{"formula": "K4(Se2)(SeH)2", "sg": "C2/m", "xc": "r2SCAN+rVV10", "per-atom electron population of the occupied K(3p) states": 6.0, "centroid of the occupied K 3p PDOS (E_VBM = 0) [eV]": -14.15, "per-atom electron population of the occupied H(1s) states": 0.6, "centroid of the occupied H 1s PDOS (E_VBM = 0) [eV]": -5.33, "per-atom electron population of the occupied Se(4p) states": 4.9, "centroid of the occupied Se 4p PDOS (E_VBM = 0) [eV]": -2.26}
{"formula": "Ba3Bi5", "sg": "Fdd2, #43", "xc": "r2SCAN+rVV10", "density of states at the Fermi level [per eV per atom]": 0.38}
{"formula": "Ba4ZrN4", "sg": "P-1, #2", "xc": "r²SCAN", "bulk modulus [GPa]": 57}
{"formula": "Hf2TiRh4As4", "sg": "Pm, #6", "xc": "r²SCAN", "calculated band-gap energy (incl. SOC) [eV]": 0.00}